With r2SCAN+rVV10, we obtain for Cs4PrAc3S8 (R-3m) an electron effective mass for density of states calculations of 0.87 m₀, a 300 K effective density of conduction-band states NC of 2e+19 per cm³, an energy of the next conduction band above the lowest one of 0.02 eV, an effective mass of a hole (m*h) of 1.9 m₀, a hole DOS effective mass of 6.1 m₀ and a Nv at 300 K of 3.8e+20 per cm³.
With r²SCAN, we obtain for rhombohedral CuCrS2 (copper chromium disulfide) (#160) an electron effective mass for density of states calculations of 8.8 m₀, a 300 K effective density of conduction-band states NC of 6.5e+20 per cm³, a splitting between the lowest CB and the next like-spin CB of 0.50 eV, an effective mass of a hole (m*h) of 1.3 m₀, a hole DOS effective mass of 1.8 m₀ and a Nv at 300 K of 6e+19 per cm³.
Calculations on monoclinic Tl2TbTmS4 (#10) with r2SCAN+rVV10 yield an electron effective mass for density of states calculations of 1.0 m₀, a 300 K effective density of conduction-band states NC of 2.6e+19 per cm³, an energy of the next conduction band above the lowest one of 0.10 eV, an effective mass of a hole (m*h) of 0.36 m₀, a hole DOS effective mass of 0.41 m₀ and a Nv at 300 K of 6.5e+18 per cm³.
Calculations on trigonal RbLiThCl6 (#163) with r2SCAN+rVV10 yield an electron effective mass for density of states calculations of 39 m₀, a 300 K effective density of conduction-band states NC of 6.1e+21 per cm³, an energy of the next conduction band above the lowest one of 0.00 eV, an effective mass of a hole (m*h) of 25 m₀, a hole DOS effective mass of 21 m₀ and a Nv at 300 K of 2.4e+21 per cm³.